Relaxed structures from a DFT study of interstitial O near the interface of Si2N2O on Si(001)

They can include metastable forms and reference structures, such as a clean host or a free molecule. Learned potentials proposed many of the starting structures, and made any amorphous part.

A periodic cell (H8N50O26Si161, charge -2), relaxed in HSE06:
245
Lattice="11.5491 0 0 0 11.5491 0 -0.0578 0.2343 28.0609" pbc="T T T"
O 7.311 7.535 0.1
N 11.379 0.143 0.178
N 3.638 3.314 0.532
Si 9.578 3.831 0.617
Si 6.575 11.487 0.672
Si 1.431 0.329 0.892
Si 5.857 7.634 0.867
Si 1.379 7.742 0.908
Si 9.742 0.072 0.979
Si 5.242 3.701 0.995
Si 10.496 7.766 1.024
Si 2.16 4.029 1.179
Si 1.919 9.792 2.042
Si 9.679 5.788 2.053
Si 5.962 9.648 2.099
Si 5.888 1.786 2.156
Si 9.591 2.043 2.235
Si 5.657 5.722 2.223
Si 9.779 9.651 2.256
Si 1.716 2.082 2.421
Si 1.976 5.982 2.394
Si 3.914 9.748 3.392
Si 3.851 1.893 3.488
Si 7.718 5.798 3.45
Si 7.707 1.956 3.607
Si 11.511 5.755 3.595
Si 7.803 9.599 3.564
Si 0.117 9.73 3.618
Si 11.402 2.021 3.747
Si 3.878 5.923 3.711
Si 3.869 3.862 4.868
Si 7.714 3.918 4.897
Si 0.014 7.745 4.915
Si 7.725 7.687 4.915
Si 3.906 7.89 4.931
Si 3.86 11.583 4.899
Si 7.74 11.554 4.922
Si -0.002 0.057 5.017
Si 11.512 3.93 5.05
Si 5.779 3.921 6.247
Si 1.956 0.057 6.304
Si 1.963 3.881 6.271
Si 9.578 3.926 6.341
Si 9.64 7.743 6.303
Si 1.954 7.773 6.274
Si 5.81 7.791 6.307
Si 5.792 11.595 6.261
Si 9.616 11.576 6.344
Si 5.789 1.997 7.611
Si 1.966 5.814 7.613
Si 5.764 5.827 7.637
Si 1.948 1.986 7.655
Si 9.608 1.984 7.668
Si 9.614 5.831 7.693
Si 1.927 9.684 7.661
Si 5.797 9.712 7.671
Si 9.61 9.663 7.697
Si 0.006 1.992 8.999
Si 3.873 2.014 8.995
Si 7.682 1.999 9.016
Si 0.037 5.791 8.985
Si 3.849 5.808 9.015
Si 7.675 5.825 9.03
Si 0.011 9.68 9.03
Si 3.858 9.705 9.022
Si 7.688 9.714 9.063
Si 0.028 7.711 10.328
Si 3.846 7.746 10.334
Si 0.005 0.087 10.368
Si 3.858 0.118 10.367
Si 7.681 0.114 10.411
Si 0.015 3.891 10.402
Si 3.837 3.896 10.419
Si 7.681 3.895 10.416
Si 7.665 7.756 10.362
Si 9.633 7.722 11.638
Si 9.633 0.103 11.729
Si 1.934 0.16 11.726
Si 5.739 7.723 11.71
Si 1.938 7.752 11.699
Si 5.746 0.126 11.774
Si 1.913 3.893 11.82
Si 5.751 3.878 11.796
Si 9.63 3.888 11.766
Si 9.637 9.652 12.946
Si 1.919 9.738 12.956
Si 5.709 9.675 12.987
Si 5.758 5.816 13.116
Si 1.936 5.867 13.12
Si 9.587 5.855 13.06
Si 9.67 1.977 13.181
Si 1.904 1.991 13.267
Si 5.732 2.006 13.259
Si 7.679 9.543 14.205
Si 3.787 9.7 14.34
Si 0.008 9.831 14.278
Si 11.502 5.993 14.391
Si 7.745 1.936 14.529
Si 3.864 5.803 14.514
Si 7.686 5.777 14.469
Si -0.024 2.039 14.694
Si 3.802 1.984 14.715
Si 7.659 11.363 15.598
Si 3.781 7.81 15.723
Si 7.603 7.753 15.73
Si -0.023 8.004 15.664
Si 0.005 4.191 15.849
Si 7.821 3.889 15.901
Si 3.798 11.435 15.916
Si 11.437 11.493 15.945
Si 3.818 4.006 16.087
Si 9.554 8.229 16.913
Si 5.846 10.684 16.904
Si 1.849 7.877 17.078
Si 5.658 8.169 17.064
Si 5.905 3.659 17.239
Si 9.359 11.117 17.178
Si 9.731 4.428 17.311
Si 1.804 4.646 17.325
Si 1.822 11.108 17.27
O 9.275 0.996 18.013
N 1.682 6.315 17.994
N 1.885 9.451 17.976
N 9.098 9.588 18.049
N 6.088 2.184 18.256
H 10.046 3.351 18.268
O 1.505 3.475 18.443
O 5.338 7.236 18.408
Si 9.766 6.588 18.462
N 1.921 0.653 18.606
N 6.332 4.678 18.622
Si 6.143 0.487 18.741
N 8.252 7.156 19.075
Si 1.723 2.209 19.431
Si 5.512 5.957 19.426
Si 8.843 1.443 19.507
Si 6.649 3.245 19.511
Si 8.291 8.847 19.485
N 11.015 7.037 19.626
N 4.84 11.193 19.592
Si 3.301 0.329 19.721
Si 1.117 6.559 19.659
Si 1.631 9.459 19.69
N 7.482 0.472 19.879
N 3.375 2.037 19.944
H 7.897 6.679 19.898
O 6.805 9.399 19.9
N 8.245 3.003 19.975
N 4.123 5.109 19.965
O 0.052 9.636 20.029
N 2.09 7.914 20.311
O 10.124 1.149 20.44
N 2.492 10.627 20.612
Si 4.118 3.393 20.658
N 1.369 5.284 20.681
Si 10.834 8.376 20.733
O 5.71 3.098 20.834
O 6.262 6.467 20.83
Si 5.504 10 20.76
N 0.797 2.499 20.916
N 9.211 8.762 20.944
Si 3 5.451 21.204
N 4.708 8.575 21.406
Si 7.466 0.322 21.602
Si 10.852 2.043 21.597
Si 8.426 3.236 21.706
O 10.032 3.457 21.787
Si 1.326 3.931 21.791
N 3.053 3.864 21.842
Si 3.06 8.114 21.785
N 5.981 11.156 21.983
H 7.692 4.417 22.147
Si 5.863 7.426 22.122
O 11.498 8.153 22.189
Si 2.386 10.766 22.3
N 8.674 10.946 22.336
N 8.017 1.741 22.486
N 3.056 6.566 22.464
Si 8.657 9.265 22.49
N 7.09 8.532 22.689
O 3.579 11.721 22.714
O 1.051 11.42 22.859
N 2.576 9.232 22.968
Si 5.086 0.362 23.223
N 10.72 1.358 23.187
N 0.835 4.403 23.326
Si 9.121 0.683 23.404
N 5.078 2.065 23.398
H 5.948 2.573 23.476
N 5.322 6.372 23.477
H 6.643 9.008 23.472
Si 11.072 7.992 23.759
Si 0.761 1.072 23.936
O 7.865 6.238 23.875
N 9.699 9.074 23.913
N 2.13 2.099 24.031
Si 3.695 5.916 23.981
N 10.524 6.433 23.979
Si 3.774 2.644 24.352
N 3.372 4.303 24.43
Si 11.176 4.859 24.439
Si 6.474 6 24.639
Si 2.193 9.312 24.634
Si 1.649 3.605 24.771
Si 9.14 6.011 24.818
N 0.855 8.209 24.842
N 5.403 11.372 24.803
H 1.84 10.671 24.903
N 8.525 11.549 24.901
N 9.564 4.404 24.973
H 5.209 10.431 25.114
O -0.046 3.229 25.166
O 6.56 4.514 25.274
Si 9.169 10.003 25.273
N 3.151 6.777 25.387
O 0.561 0.547 25.46
O 3.455 9.263 25.739
O 6.336 7.132 25.816
N 0.616 5.505 25.893
Si 1.449 6.943 25.858
N 4.189 2.095 25.999
Si 5.466 0.998 26.051
N 6.917 1.954 26.119
O 7.981 9.223 26.079
O 8.857 6.763 26.247
Si 10.019 3.358 26.273
O 10.352 10.406 26.325
Si 8.29 0.969 26.382
N 9.829 1.645 26.37
N 1.93 3.356 26.507
Si 10.975 0.377 26.555
Si 7.002 3.622 26.594
Si 7.623 7.741 26.591
Si 3.51 7.903 26.641
Si 3.101 2.461 27.254
N 8.509 3.788 27.318
Si 0.885 4.424 27.275
N 1.95 7.654 27.383
O 5.502 11.679 27.452
N 10.894 3.902 27.686
O 5.936 4.18 27.659
H 10.033 8.139 27.677
O 4.635 7.968 27.782
O 2.514 1.022 27.864
N 8.164 0.265 28.029

A periodic cell (H8N50O26Si161, charge -2), relaxed in HSE06:
245
Lattice="11.5491 0 0 0 11.5491 0 -0.0578 0.2343 28.0609" pbc="T T T"
O 7.344 7.449 0.13
N 11.527 11.502 0.236
N 3.467 3.363 0.335
Si 9.478 3.867 0.525
Si 9.638 0.285 0.672
Si 6.394 11.409 0.657
Si 1.498 0.255 0.933
Si 5.07 3.689 0.905
Si 5.878 7.618 0.875
Si 1.363 7.766 0.902
Si 10.471 7.854 0.999
Si 2.018 4.006 1.103
Si 9.629 5.841 1.96
Si 5.747 1.778 2.079
Si 9.509 2.092 2.145
Si 5.928 9.611 2.136
Si 1.959 9.763 2.085
Si 9.75 9.83 2.102
Si 5.568 5.688 2.176
Si 1.903 5.961 2.339
Si 1.67 2.071 2.399
Si 7.664 5.791 3.383
Si 3.909 9.702 3.436
Si 3.788 1.918 3.488
Si 7.613 1.971 3.509
Si 11.438 5.763 3.541
Si 7.83 9.618 3.505
Si 0.05 9.761 3.54
Si 11.322 2.036 3.677
Si 3.806 5.908 3.676
Si 7.666 3.915 4.839
Si 7.693 7.698 4.85
Si 11.505 7.772 4.848
Si 3.82 3.872 4.866
Si 3.858 7.855 4.938
Si 3.819 11.586 4.88
Si 7.693 11.575 4.856
Si 11.497 0.074 4.963
Si 11.458 3.936 4.999
Si 5.763 0.064 6.226
Si 1.902 3.895 6.245
Si 5.748 3.935 6.22
Si 1.886 7.78 6.241
Si 1.903 0.076 6.268
Si 9.529 3.931 6.297
Si 9.596 7.746 6.258
Si 5.789 7.785 6.272
Si 9.567 11.6 6.294
Si 1.908 1.999 7.63
Si 5.761 2.011 7.586
Si 9.573 1.996 7.637
Si 1.915 5.828 7.589
Si 5.744 5.835 7.618
Si 1.88 9.7 7.625
Si 5.763 9.721 7.629
Si 9.567 9.679 7.647
Si 9.579 5.838 7.656
Si 3.841 2.032 8.968
Si 7.654 2.014 8.995
Si 11.518 2.008 8.978
Si -0.005 5.804 8.966
Si 3.815 5.826 8.981
Si 7.652 5.837 9.013
Si 3.822 9.721 8.983
Si 7.654 9.727 9.029
Si 11.516 9.698 8.996
Si 3.831 0.133 10.34
Si 11.523 0.102 10.346
Si -0.005 7.732 10.303
Si 3.82 7.765 10.304
Si 7.642 7.774 10.34
Si 7.656 0.126 10.389
Si -0.013 3.907 10.385
Si 3.812 3.917 10.393
Si 7.662 3.909 10.401
Si 9.608 7.746 11.625
Si 9.609 0.121 11.716
Si 1.909 0.177 11.705
Si 5.715 7.743 11.687
Si 1.913 7.775 11.674
Si 5.721 0.142 11.755
Si 1.891 3.915 11.8
Si 5.729 3.899 11.775
Si 9.609 3.907 11.757
Si 9.623 9.673 12.941
Si 1.905 9.758 12.943
Si 5.692 9.692 12.974
Si 5.743 5.837 13.1
Si 1.92 5.892 13.102
Si 9.572 5.879 13.051
Si 1.887 2.013 13.249
Si 5.716 2.029 13.241
Si 9.654 1.997 13.173
Si 7.664 9.569 14.199
Si 3.773 9.719 14.333
Si 0 9.852 14.274
Si 11.493 6.022 14.381
Si 7.728 1.966 14.521
Si 3.851 5.826 14.501
Si 7.671 5.806 14.46
Si 3.787 2.006 14.701
Si 11.516 2.066 14.687
Si 7.654 11.394 15.59
Si 3.777 7.828 15.72
Si 7.598 7.781 15.729
Si -0.026 8.028 15.668
Si -0.004 4.226 15.846
Si 7.813 3.922 15.898
Si 3.803 11.46 15.909
Si 11.444 11.52 15.942
Si 3.805 4.03 16.08
Si 9.55 8.261 16.917
Si 5.852 10.724 16.916
Si 1.852 7.895 17.086
Si 5.655 8.208 17.063
Si 5.896 3.691 17.235
Si 9.363 11.159 17.163
Si 9.728 4.473 17.315
Si 1.795 4.678 17.33
Si 1.838 11.132 17.268
O 9.274 1.036 18.001
N 1.68 6.339 18.029
N 1.918 9.471 17.977
N 9.104 9.634 18.039
N 6.091 2.22 18.26
H 10.06 3.39 18.259
O 5.337 7.284 18.417
O 1.498 3.52 18.467
Si 9.778 6.638 18.487
N 1.95 0.687 18.603
N 6.311 4.72 18.618
Si 6.174 0.527 18.762
N 8.283 7.225 19.121
Si 1.734 2.236 19.425
Si 5.512 6.006 19.43
Si 8.854 1.486 19.498
Si 6.656 3.289 19.503
Si 8.318 8.923 19.497
N 4.87 11.247 19.619
Si 3.328 0.375 19.725
Si 1.124 6.596 19.699
N 11.028 7.094 19.657
Si 1.677 9.481 19.688
N 7.51 0.513 19.904
N 3.383 2.087 19.949
N 8.258 3.055 19.938
H 7.912 6.749 19.937
O 6.822 9.434 19.921
N 4.117 5.166 19.99
O 0.101 9.686 20.01
N 2.133 7.94 20.34
O 10.142 1.202 20.424
N 2.525 10.658 20.607
Si 4.129 3.445 20.656
Si 10.851 8.464 20.732
O 5.719 3.155 20.832
N 1.357 5.339 20.773
O 6.276 6.516 20.826
Si 5.547 10.064 20.783
N 0.815 2.515 20.922
N 9.25 8.927 20.946
Si 3.01 5.503 21.243
N 4.759 8.632 21.448
Si 10.844 2.088 21.597
Si 7.546 0.406 21.655
Si 8.445 3.33 21.662
O 10.06 3.535 21.735
Si 1.353 3.918 21.784
Si 3.11 8.168 21.816
N 3.071 3.906 21.865
H 7.742 4.551 22.034
N 6.056 11.189 22.003
Si 5.944 7.489 22.127
O -0.01 8.226 22.179
Si 2.42 10.814 22.287
N 8.009 1.877 22.48
N 3.092 6.613 22.51
Si 8.712 9.432 22.512
N 8.743 11.116 22.462
O 3.622 0.228 22.659
N 7.213 8.513 22.743
O 1.081 11.444 22.867
N 2.613 9.296 22.993
Si 5.125 0.354 23.223
N 10.771 1.491 23.201
N 5.152 2.059 23.391
N 0.835 4.313 23.405
H 6.033 2.546 23.482
N 5.412 6.409 23.474
Si 9.07 1.006 23.676
Si 11.102 8.096 23.743
H 6.873 8.769 23.669
Si 0.771 1.119 23.897
O 7.957 6.022 23.921
N 10.534 6.538 23.948
N 9.753 9.139 23.907
N 2.168 2.153 23.959
Si 3.799 5.99 23.991
Si 3.847 2.611 24.31
N 3.492 4.333 24.438
Si 11.344 5.144 24.398
Si 6.528 5.911 24.632
Si 2.19 9.375 24.649
Si 1.878 3.723 24.678
N 0.904 8.21 24.828
N 5.324 11.339 24.811
Si 9.243 5.92 24.86
O 8.884 2.226 25.016
N 9.974 4.406 25.024
H 1.75 10.708 24.959
N 8.517 11.467 24.99
H 5.152 10.379 25.067
O 6.457 4.394 25.191
Si 9.218 9.969 25.311
O 0.416 0.723 25.439
N 3.242 6.819 25.4
N 0.763 5.502 25.826
O 6.434 7.013 25.833
O 3.438 9.323 25.753
Si 1.545 6.982 25.861
N 4.071 2.057 25.959
Si 5.303 0.895 26.126
O 8.083 9.092 26.098
Si 9.647 3.175 26.22
N 6.701 1.857 26.275
N 1.625 3.209 26.322
O 8.925 6.625 26.293
O 10.484 10.285 26.294
Si 8.196 0.957 26.355
Si 6.8 3.537 26.563
Si 7.702 7.634 26.635
Si 11.045 0.241 26.659
Si 3.555 7.967 26.654
N 9.768 1.369 27.02
Si 2.92 2.431 27.144
N 8.339 3.771 27.231
Si 0.722 4.355 27.201
N 1.997 7.671 27.387
N 10.732 3.822 27.515
O 5.24 11.541 27.49
O 5.798 4.24 27.597
H 10.063 8.137 27.63
O 4.716 8.04 27.736
O 2.489 1.007 27.833
N 7.92 11.729 28.022

A periodic cell (H8N50O26Si161, charge +1, net moment 1 μB), relaxed in HSE06:
245
Lattice="11.5491 0 0 0 11.5491 0 -0.0578 0.2343 28.0609" pbc="T T T"
O 7.353 7.466 0.073
N 11.402 0.139 0.204
Si 9.571 3.91 0.646
Si 6.617 11.462 0.743
Si 5.902 7.612 0.84
N 3.897 3.039 0.923
Si 1.364 7.671 0.879
Si 9.765 0.065 1.004
Si 1.444 0.211 0.954
Si 10.484 7.761 1.018
Si 5.471 3.639 1.158
Si 2.308 3.723 1.2
Si 9.652 5.815 2.095
Si 5.992 9.598 2.122
Si 1.934 9.679 2.077
Si 9.647 2.057 2.238
Si 1.92 5.811 2.243
Si 6.047 1.706 2.294
Si 5.709 5.725 2.254
Si 9.798 9.635 2.278
Si 1.789 1.897 2.557
Si 3.937 9.683 3.405
Si 3.953 1.79 3.547
Si 7.728 5.799 3.508
Si 11.52 5.693 3.573
Si 3.83 5.82 3.626
Si 7.828 9.572 3.589
Si 0.131 9.677 3.642
Si 7.843 1.904 3.705
Si 11.424 1.96 3.782
Si 3.886 3.803 4.868
Si 7.74 3.901 4.934
Si 0.029 7.682 4.917
Si 3.879 7.791 4.893
Si 7.741 7.673 4.958
Si 3.904 11.497 4.954
Si 7.797 11.496 4.986
Si 11.529 3.892 5.06
Si 0.012 11.548 5.054
Si 1.98 3.845 6.273
Si 5.791 3.889 6.253
Si 1.958 7.733 6.277
Si 5.789 7.74 6.288
Si 9.662 7.706 6.32
Si 5.83 11.546 6.296
Si 1.978 11.568 6.323
Si 9.603 3.901 6.362
Si 9.654 11.521 6.401
Si 5.79 1.968 7.617
Si 1.969 5.782 7.617
Si 5.766 5.796 7.64
Si 1.951 1.957 7.661
Si 9.621 1.956 7.681
Si 9.629 5.805 7.712
Si 1.931 9.646 7.671
Si 9.636 9.611 7.731
Si 5.796 9.656 7.675
Si 0.012 1.979 9.008
Si 3.874 2.003 8.996
Si 7.686 1.987 9.01
Si 0.047 5.773 8.998
Si 3.852 5.791 9.015
Si 7.678 5.803 9.027
Si 3.86 9.687 9.026
Si 0.026 9.654 9.055
Si 7.69 9.677 9.059
Si 0.028 7.691 10.343
Si 3.841 7.732 10.333
Si 3.848 0.108 10.359
Si 7.673 0.097 10.387
Si 0.009 3.878 10.408
Si 3.829 3.886 10.417
Si 7.677 3.881 10.411
Si 7.666 7.734 10.358
Si -0.001 11.624 10.371
Si 9.623 7.716 11.641
Si 9.614 0.105 11.717
Si 1.926 0.166 11.719
Si 5.74 7.718 11.698
Si 1.936 7.751 11.703
Si 5.743 0.136 11.751
Si 1.906 3.897 11.818
Si 5.746 3.88 11.784
Si 9.619 3.889 11.764
Si 1.901 9.747 12.943
Si 5.703 9.687 12.948
Si 9.607 9.659 12.931
Si 5.755 5.819 13.101
Si 1.919 5.871 13.118
Si 9.562 5.856 13.06
Si 5.722 2.013 13.24
Si 9.643 1.983 13.174
Si 1.887 2 13.257
Si 7.65 9.561 14.195
Si 3.788 9.728 14.296
Si -0.022 9.868 14.251
Si 11.477 6.023 14.38
Si 7.72 1.955 14.532
Si 3.859 5.827 14.489
Si 7.664 5.784 14.478
Si 3.79 2.003 14.689
Si 11.503 2.063 14.678
Si 11.474 8.051 15.634
Si 7.625 11.382 15.59
Si 3.776 7.848 15.673
Si 7.546 7.773 15.717
Si 11.51 4.22 15.831
Si 7.786 3.902 15.923
Si 3.798 11.456 15.875
Si 11.402 11.527 15.925
Si 3.811 4.033 16.048
Si 9.492 8.291 16.876
Si 5.82 10.701 16.912
Si 1.836 7.958 16.99
Si 5.61 8.186 17.068
Si 1.795 4.707 17.239
Si 1.817 11.131 17.196
Si 9.323 11.16 17.172
Si 5.86 3.672 17.261
Si 9.701 4.463 17.318
N 1.685 6.395 17.9
N 1.871 9.5 17.95
O 9.216 1.036 18.021
N 9.049 9.634 18.044
N 6.013 2.202 18.302
H 10.017 3.424 18.322
O 1.536 3.556 18.4
Si 9.698 6.655 18.41
O 5.249 7.247 18.412
N 1.947 0.687 18.53
N 6.22 4.685 18.673
Si 6.103 0.504 18.756
N 8.201 7.21 19.075
Si 1.684 2.224 19.295
Si 5.43 5.99 19.441
Si 8.766 1.455 19.512
Si 1.074 6.737 19.491
N 10.982 7.186 19.517
Si 8.247 8.902 19.482
Si 6.549 3.258 19.564
N 4.81 11.25 19.64
Si 3.273 0.382 19.711
Si 1.617 9.544 19.663
N 7.425 0.487 19.915
H 7.851 6.715 19.888
N 3.28 2.089 19.972
N 8.157 3.015 20.003
N 4.02 5.145 20.044
O 6.765 9.436 19.953
O 0.049 9.731 20.037
N 2.089 7.985 20.276
O 10.007 1.09 20.483
N 1.244 5.45 20.524
N 2.447 10.714 20.614
N 0.613 2.536 20.677
Si 4.008 3.449 20.651
Si 10.809 8.463 20.692
O 6.195 6.509 20.823
Si 5.481 10.077 20.808
O 5.585 3.138 20.898
N 9.194 8.842 20.928
Si 2.829 5.562 21.178
Si 0.884 4.07 21.368
N 4.682 8.643 21.447
Si 7.454 0.364 21.644
Si 10.785 2.002 21.569
Si 8.401 3.274 21.708
O 10.028 3.473 21.709
N 2.743 3.912 21.767
Si 3.026 8.196 21.779
Si 5.875 7.506 22.1
O 11.478 8.155 22.137
N 5.97 11.218 22.059
H 7.699 4.468 22.156
Si 2.366 10.858 22.301
N 8.676 10.998 22.38
N 8.013 1.794 22.528
N 2.986 6.616 22.477
Si 8.669 9.311 22.49
O 3.584 0.224 22.734
N 7.123 8.546 22.71
O 1.074 11.59 22.876
N 0.643 4.294 23.044
N 2.507 9.309 22.953
N 10.718 1.457 23.232
Si 5.067 0.407 23.312
Si 2.19 3.741 23.401
Si 9.108 0.734 23.45
N 5.363 6.467 23.457
N 5.069 2.107 23.616
H 5.926 2.638 23.566
H 6.741 8.883 23.593
Si 11.077 7.966 23.712
O 7.898 6.143 23.824
N 10.567 6.381 23.905
N 9.725 9.076 23.899
Si 0.769 1.2 23.995
N 2.212 2.205 24.048
Si 3.775 6.072 23.963
N 3.484 4.384 24.279
Si 11.279 4.832 24.416
Si 3.818 2.694 24.641
Si 6.512 6.029 24.617
Si 2.127 9.351 24.626
Si 9.192 5.945 24.749
N 0.866 8.17 24.799
N 9.669 4.336 24.924
H 1.678 10.672 24.918
N 5.304 11.406 24.909
N 8.537 11.563 24.941
H 5.062 10.474 25.218
O 6.511 4.551 25.305
Si 9.235 10.016 25.273
N 3.23 6.811 25.394
O 0.637 0.675 25.518
O 0.107 3.225 25.487
N 0.746 5.487 25.711
O 3.394 9.314 25.728
Si 1.509 6.944 25.822
O 6.416 7.192 25.755
O 8.106 9.213 26.129
Si 5.459 1.025 26.151
N 6.912 1.969 26.167
N 4.167 2.179 26.222
O 8.905 6.703 26.177
Si 9.93 3.383 26.34
O 10.457 10.448 26.266
Si 8.288 0.965 26.426
N 9.826 1.667 26.429
Si 11.015 0.421 26.578
Si 6.971 3.65 26.624
Si 7.713 7.72 26.576
Si 3.524 7.964 26.645
Si 0.685 4.137 26.734
N 8.486 3.841 27.33
N 1.962 7.646 27.354
Si 3.197 2.403 27.596
N 1.998 3.611 27.557
O 5.497 11.727 27.552
N 10.871 4.076 27.693
O 5.913 4.168 27.709
H 10.01 8.121 27.671
O 4.676 8.015 27.754
O 2.531 0.93 27.922
N 8.185 0.244 28.056

A periodic cell (H8N50O26Si161, charge -1, net moment 1 μB), relaxed in HSE06:
245
Lattice="11.5491 0 0 0 11.5491 0 -0.0578 0.2343 28.0609" pbc="T T T"
O 7.313 7.54 0.101
N 11.378 0.146 0.184
N 3.635 3.318 0.533
Si 9.576 3.834 0.607
Si 6.576 11.488 0.666
Si 1.431 0.332 0.889
Si 5.859 7.635 0.861
Si 1.38 7.745 0.9
Si 9.743 0.077 0.97
Si 5.239 3.699 0.994
Si 10.494 7.769 1.021
Si 2.158 4.033 1.173
Si 9.678 5.79 2.061
Si 5.957 9.648 2.104
Si 1.919 9.79 2.051
Si 5.883 1.784 2.168
Si 9.592 2.051 2.245
Si 5.662 5.723 2.225
Si 9.781 9.651 2.263
Si 1.725 2.09 2.431
Si 1.974 5.985 2.395
Si 3.913 9.751 3.394
Si 3.854 1.888 3.496
Si 7.718 5.798 3.451
Si 7.706 1.955 3.609
Si 11.512 5.757 3.595
Si 7.8 9.606 3.562
Si 0.117 9.734 3.621
Si 11.406 2.014 3.747
Si 3.881 5.919 3.708
Si 3.867 3.863 4.875
Si 7.712 3.921 4.904
Si 0.014 7.745 4.92
Si 7.727 7.689 4.915
Si 3.904 7.888 4.931
Si 3.861 11.581 4.909
Si 7.74 11.553 4.93
Si 0 0.056 5.028
Si 11.515 3.932 5.053
Si 1.958 0.057 6.311
Si 1.963 3.877 6.275
Si 5.78 3.918 6.251
Si 9.579 3.92 6.341
Si 9.639 7.745 6.304
Si 1.954 7.772 6.274
Si 5.81 7.792 6.304
Si 5.793 11.597 6.267
Si 9.616 11.576 6.35
Si 5.787 1.997 7.617
Si 1.963 5.814 7.614
Si 5.764 5.828 7.636
Si 1.947 1.985 7.662
Si 9.609 1.983 7.674
Si 9.615 5.831 7.691
Si 1.928 9.682 7.664
Si 5.798 9.711 7.672
Si 9.612 9.662 7.7
Si 0.006 1.992 9.004
Si 3.873 2.014 9
Si 7.682 1.999 9.019
Si 0.036 5.79 8.985
Si 3.849 5.806 9.014
Si 7.675 5.822 9.028
Si 0.012 9.679 9.032
Si 3.859 9.704 9.023
Si 7.689 9.713 9.063
Si 0.027 7.71 10.327
Si 3.847 7.745 10.332
Si 3.858 0.116 10.368
Si 7.682 0.112 10.411
Si 0.013 3.891 10.403
Si 3.836 3.897 10.42
Si 7.68 3.895 10.417
Si 7.667 7.755 10.36
Si 0.005 11.634 10.369
Si 9.633 7.72 11.639
Si 9.633 0.101 11.729
Si 1.934 0.159 11.727
Si 5.74 7.72 11.709
Si 1.938 7.751 11.697
Si 5.747 0.125 11.774
Si 1.912 3.893 11.82
Si 5.751 3.878 11.796
Si 9.63 3.888 11.767
Si 9.637 9.65 12.945
Si 1.919 9.736 12.954
Si 5.71 9.674 12.985
Si 5.759 5.815 13.115
Si 1.936 5.867 13.12
Si 9.586 5.854 13.06
Si 9.669 1.977 13.179
Si 1.903 1.992 13.265
Si 5.732 2.005 13.257
Si 7.68 9.541 14.206
Si 3.786 9.698 14.339
Si 0.009 9.83 14.278
Si 11.503 5.993 14.391
Si 7.745 1.936 14.529
Si 3.864 5.803 14.514
Si 7.686 5.775 14.469
Si -0.024 2.039 14.693
Si 3.801 1.984 14.714
Si 7.658 11.363 15.595
Si 3.78 7.81 15.721
Si 7.602 7.751 15.73
Si -0.025 8.004 15.663
Si 0.004 4.191 15.848
Si 7.821 3.888 15.9
Si 3.798 11.435 15.913
Si 11.435 11.494 15.942
Si 3.817 4.006 16.085
Si 9.553 8.228 16.913
Si 5.846 10.684 16.903
Si 1.849 7.877 17.078
Si 5.657 8.168 17.064
Si 5.904 3.658 17.24
Si 9.358 11.117 17.179
Si 9.731 4.427 17.311
Si 1.803 4.648 17.326
Si 1.821 11.107 17.269
O 9.274 0.996 18.011
N 1.682 6.316 17.993
N 1.883 9.451 17.974
N 9.097 9.588 18.046
N 6.088 2.184 18.255
H 10.049 3.348 18.265
O 1.505 3.476 18.442
O 5.337 7.236 18.407
Si 9.766 6.587 18.464
N 1.921 0.654 18.603
N 6.331 4.678 18.621
Si 6.143 0.488 18.74
N 8.251 7.156 19.072
Si 1.723 2.21 19.43
Si 5.511 5.957 19.425
Si 8.843 1.444 19.506
Si 6.649 3.246 19.511
Si 8.29 8.847 19.485
N 11.015 7.039 19.625
N 4.84 11.193 19.588
Si 3.301 0.331 19.718
Si 1.117 6.561 19.66
Si 1.63 9.46 19.689
N 7.482 0.472 19.877
N 3.374 2.037 19.942
H 7.893 6.677 19.892
O 6.804 9.4 19.895
N 8.245 3.004 19.973
N 4.122 5.109 19.964
O 0.052 9.638 20.027
N 2.09 7.915 20.31
O 10.124 1.149 20.439
N 2.493 10.628 20.61
Si 4.117 3.394 20.656
N 1.368 5.285 20.682
Si 10.834 8.379 20.731
O 5.709 3.097 20.833
O 6.262 6.466 20.829
Si 5.503 9.999 20.755
N 0.797 2.499 20.915
N 9.211 8.762 20.944
Si 3 5.452 21.203
N 4.708 8.575 21.404
Si 7.465 0.322 21.6
Si 10.852 2.045 21.594
Si 8.427 3.238 21.704
O 10.033 3.458 21.788
Si 1.326 3.932 21.789
N 3.052 3.864 21.842
Si 3.06 8.115 21.783
N 5.98 11.156 21.979
H 7.692 4.417 22.149
Si 5.863 7.427 22.119
O 11.498 8.156 22.188
Si 2.388 10.766 22.297
N 8.672 10.946 22.337
N 8.017 1.741 22.484
N 3.054 6.567 22.464
Si 8.655 9.264 22.489
N 7.089 8.533 22.688
O 3.578 11.722 22.72
O 1.051 11.414 22.86
N 2.579 9.232 22.968
Si 5.088 0.36 23.22
N 10.722 1.36 23.187
N 0.833 4.4 23.327
Si 9.123 0.684 23.397
N 5.082 2.063 23.4
H 5.948 2.578 23.456
N 5.321 6.373 23.477
H 6.635 9.022 23.458
Si 11.074 7.996 23.756
Si 0.763 1.069 23.93
O 7.864 6.241 23.877
N 9.699 9.076 23.915
N 2.13 2.097 24.032
Si 3.695 5.917 23.977
N 10.525 6.436 23.979
Si 3.775 2.644 24.345
N 3.371 4.303 24.43
Si 11.175 4.865 24.437
Si 6.472 6.005 24.639
Si 2.196 9.315 24.632
Si 1.651 3.604 24.764
Si 9.14 6.016 24.818
N 0.855 8.213 24.842
N 5.407 11.37 24.802
H 1.848 10.673 24.909
N 8.533 11.552 24.903
N 9.564 4.408 24.976
H 5.205 10.431 25.115
O -0.046 3.233 25.174
O 6.557 4.519 25.278
Si 9.172 10.003 25.273
N 3.148 6.773 25.39
O 0.562 0.55 25.46
O 3.46 9.261 25.738
O 6.334 7.135 25.819
N 0.608 5.514 25.899
Si 1.448 6.947 25.854
Si 5.467 0.999 26.044
N 4.19 2.097 25.998
N 6.919 1.954 26.121
O 7.983 9.23 26.085
O 8.859 6.767 26.249
Si 10.026 3.36 26.267
O 10.35 10.409 26.335
Si 8.292 0.972 26.373
N 9.831 1.649 26.383
Si 10.975 0.379 26.549
N 1.93 3.361 26.506
Si 7.002 3.624 26.589
Si 7.624 7.745 26.589
Si 3.512 7.902 26.636
Si 3.102 2.465 27.247
N 8.509 3.791 27.317
Si 0.884 4.43 27.267
N 1.95 7.659 27.383
O 5.502 11.684 27.452
N 10.898 3.901 27.692
O 5.938 4.171 27.664
H 10.026 8.141 27.676
O 4.63 7.965 27.787
O 2.516 1.03 27.871
N 8.166 0.268 28.036
